{"formula": "HfMoN2", "sg": "Pnma", "case": "(100) surface, 13.6 Å film", "xc": "r²SCAN", "mean nearest-neighbor separation [angstrom]": 2.105, "height difference between the highest and lowest nuclei in the film [angstrom]": 12.63, "closest atom–atom distance [angstrom]": 1.869}
{"formula": "MgMnAu2", "case": "(110) film, about 9 Å thick, with Cd for the outermost Mg", "xc": "PBEsol", "mean nearest-neighbor separation [angstrom]": 2.726, "thickness d from the bottommost to the topmost atom [angstrom]": 7.026, "separation between a replacement atom and the closest atom in the rest of the thin film [angstrom]": 2.832}
{"formula": "LaRh6In5(010)", "sg": "Cmmm", "case": "slab thickness = 13.6 Å", "xc": "r²SCAN", "mean nearest-neighbor separation [angstrom]": 2.760, "height difference between the highest and lowest nuclei in the film [angstrom]": 11.86, "closest atom–atom distance [angstrom]": 2.721}
{"formula": "TiIr", "case": "thin film exposing the (010) face, approximately 8 Å in thickness, {110}-oriented in the parent tetragonal frame, cobalt in place of the outermost iridium", "xc": "PBEsol", "mean nearest-neighbor separation [angstrom]": 2.527, "thickness d from the bottommost to the topmost atom [angstrom]": 6.159, "separation between a replacement atom and the closest atom in the rest of the thin film [angstrom]": 2.395}
{"formula": "LuPdAl(10-10)", "sg": "P-62m", "case": "slab thickness = 6.2 Å", "xc": "r²SCAN", "mean nearest-neighbor separation [angstrom]": 2.673, "height difference between the highest and lowest nuclei in the film [angstrom]": 4.799, "closest atom–atom distance [angstrom]": 2.564}
{"formula": "ZrGe2O6", "case": "thin film exposing the (10-11) face, about 12 Å thick, orientation given in the ordered crystal's axes, with sulfur in place of the outermost oxygen", "xc": "PBEsol", "mean nearest-neighbor separation [angstrom]": 1.898, "thickness d from the bottommost to the topmost atom [angstrom]": 12.71, "separation between a replacement atom and the closest atom in the rest of the thin film [angstrom]": 2.222}
{"formula": "RbLi2YCl6(11-20)", "sg": "R-3", "case": "slab thickness = 13.0 Å", "xc": "HSE06", "mean nearest-neighbor separation [angstrom]": 2.516, "height difference between the highest and lowest nuclei in the film [angstrom]": 12.77, "closest atom–atom distance [angstrom]": 2.273}
{"formula": "HfAuIn(110)", "sg": "I4/mmm", "case": "slab thickness = 7.2 Å", "xc": "r²SCAN", "mean nearest-neighbor separation [angstrom]": 2.808, "height difference between the highest and lowest nuclei in the film [angstrom]": 5.188, "closest atom–atom distance [angstrom]": 2.745}
{"formula": "CaMgPt2Al", "case": "thin film exposing the (100) face, t ≈ 10 Å, outermost Al atoms replaced with Zn", "xc": "PBEsol", "mean nearest-neighbor separation [angstrom]": 2.615, "thickness d from the bottommost to the topmost atom [angstrom]": 8.516, "separation between a replacement atom and the closest atom in the rest of the thin film [angstrom]": 2.489}
{"formula": "CsRbO", "sg": "R3m", "case": "(11-20) surface, 6.2 Å film", "xc": "PBEsol", "mean nearest-neighbor separation [angstrom]": 2.572, "height difference between the highest and lowest nuclei in the film [angstrom]": 4.406, "closest atom–atom distance [angstrom]": 2.499}
{"formula": "K2VCl3F", "sg": "Immm", "case": "(010) surface, 4.9 Å film", "xc": "HSE06", "remark": "not the ground state", "mean nearest-neighbor separation [angstrom]": 2.502, "height difference between the highest and lowest nuclei in the film [angstrom]": 3.385, "closest atom–atom distance [angstrom]": 2.080}
{"formula": "ordered In0.5Al1.5NP(11-20)", "sg": "P3m1", "case": "slab thickness = 3.5 Å", "xc": "PBEsol", "mean nearest-neighbor separation [angstrom]": 1.956, "height difference between the highest and lowest nuclei in the film [angstrom]": 3.071, "closest atom–atom distance [angstrom]": 1.781}